Calculated properties

When a freestanding sheet of 4H-tin disulfide (space group P6_3mc) (2-layer slab) is calculated with PBE+D3, the electron affinity χ is 5.3 eV. As measured, SnS2 (P-3m1) has an electron affinity of 4.16 eV (single crystal, 300 K, slight surface contamination, possible band bending, XPS and IPES).
When a freestanding sheet of trigonal Pt4SeS7 (space group P3m1) (2-layer slab) is calculated with revTPSS (remark: doubtful), the electron affinity χ is 4.9 eV.
We ran DFT (PBEsol) on a substitutional Ta impurity at the Mo site (Ta_{Mo}) in a sheet of molybdenum trioxide (with 25% tantalum) (remark: doubtful) and found that its electron affinity χ is 8.1 eV.
When a (010) slab of orthorhombic tantalum pentoxide (space group Cmmm) (19.5 Å thick film) is calculated with DFT (PBE), the electron affinity χ is 4.6 eV. As measured, Ta2O5 (phase not stated) has an electron affinity of 3.3 eV.
We ran DFT (PBEsol) on a (11-20) slab of rhombohedral InGaSbBi (space group R3m) (9.1 Å thick film) and found that its electron affinity χ is 4.0 eV.
When a neutral Se vacancy (V_{Se}) (next to 3 Bi and 3 Sb) in a sheet of BiSbSe3 (35 atoms per supercell) is calculated with WC (remark: doubtful), the electron affinity χ is 4.7 eV.
We ran DFT (PBE) on a (010) slab of monoclinic InGa3As4 (space group Cm) (8.2 Å thick film) and found that its electron affinity χ is 3.6 eV.
When a (100) slab of orthorhombic HInO2 (space group Pmn2_1) (16.7 Å thick film) is calculated with r2SCAN+rVV10, the electron affinity χ is 4.4 eV.
We ran DFT (r2SCAN) on the (11-20) surface of Sn2SeTe (space group R-3m) (4.3 Å film) and found that its electron affinity χ is 3.6 eV.
When a (11-20) slab of rhombohedral Ga2Al3Sb4As (space group R3m) (8.7 Å thick film) is calculated with DFT (PBE), the electron affinity χ is 4.0 eV.
When a (11-20) slab of trigonal In2AlNP2 (space group P3m1) (7.7 Å thick film) is calculated with hybrid DFT (HSE06), the electron affinity χ is 4.1 eV.
When a (100) slab of tetragonal KH2N (space group P4_2/ncm) (9.9 Å thick film) is calculated with PBEsol+D3, the electron affinity χ is 1.4 eV.
We ran DFT (PBEsol) on a (100) slab of tetragonal K2HgO2 (space group I4/mmm) (3.9 Å thick film) and found that its electron affinity χ is 0.9 eV.
We ran DFT (PBEsol) on a freestanding sheet of rhombohedral GeBi2Te4 (space group R-3m) (2-layer slab) and found that its electron affinity χ is 4.4 eV.
We ran HSE06@PBE on a sheet of 3R-MoS2 (space group R3m) (2 layers) (remark: doubtful) and found that its electron affinity χ is 3.9 eV. In the lab, MoS2 (P63/mmc) shows an electron affinity of 4 eV.
When a freestanding sheet of trigonal platinum disulfide (space group P-3m1) (2-layer slab) is calculated with DFT (LDA), the electron affinity χ is 5.0 eV.
We ran hybrid DFT (HSE06) on a sheet of Bi2Sb2SeSTe4 (remark: doubtful) and found that its electron affinity χ is 4.9 eV.
When a freestanding sheet of orthorhombic WSeTe (space group Pnnm) (2-layer slab) is calculated with DFT (LDA), the electron affinity χ is 3.9 eV.
When a neutral Se-on-S antisite defect (Se_{S}) in a sheet of WSSe (36 atoms per supercell) is calculated with DFT (PBE) (remark: doubtful), the electron affinity χ is 4.0 eV.
We ran HSE06@PBE on a sheet of CdI2-type MgBr2 (space group P-3m1) (4 layers) and found that its electron affinity χ is 2.3 eV.
We ran DFT (r2SCAN) on a freestanding sheet of Zr4N4Cl3Br (remark: doubtful) and found that its electron affinity χ is 4.6 eV.
When a (010) slab of monoclinic FeTi2P2Cl2 (space group Cm) (8.2 Å thick film) is calculated with DFT (r2SCAN) (remark: doubtful), the electron affinity χ is 4.5 eV.
When the (0001) surface of hexagonal Na3Sb (space group P63/mmc) (19.1 Å film) is calculated with DFT (r2SCAN), the electron affinity χ is 1.9 eV. In experiments on Na3Sb (hexagonal, P63/mmc), the electron affinity is 2.5 eV (n-type photocathode).
When the (100) surface of InGa2N3 (space group Cmc21) (14.9 Å film) is calculated with DFT (PBEsol), the electron affinity χ is 4.9 eV.
When a (100) slab of orthorhombic Cd3SSe2 (space group Imm2) (8.6 Å thick film) is calculated with DFT (r2SCAN), the electron affinity χ is 4.2 eV.
We ran DFT (PBE) on the (010) surface of Ga3AlAs4 (space group Cm) (10.2 Å film) and found that its electron affinity χ is 3.9 eV.
When a freestanding sheet of orthorhombic LiCuHf2Se5 (space group Cmcm) (2-layer slab) is calculated with PBE+D3(BJ), the electron affinity χ is 4.2 eV.
When a freestanding sheet of monoclinic HfZrS3Se (space group Cm) (1-layer) is calculated with DFT (LDA) (remark: doubtful), the electron affinity χ is 5.4 eV.
When a (001) slab of monoclinic zinc tungstate (10.0 Å thick film) is calculated with DFT (PBE), the electron affinity χ is 4.5 eV.
When a (11-20) slab of CuPt-type Ga2AsSb (4.2 Å thick film) is calculated with DFT (PBEsol), the electron affinity χ is 3.8 eV.
When a (010) slab of chalcostibite copper antimony disulfide (7.7 Å thick film) is calculated with DFT (PBE), the electron affinity χ is 4.3 eV. In experiments on CuSbS2 (Pnma), the electron affinity is 3.43 eV (XPS).
We ran PBEsol+D3(BJ) on a (010) slab of monoclinic GaAl3PAs3 (space group Cm) (4.0 Å thick film) and found that its electron affinity χ is 3.6 eV.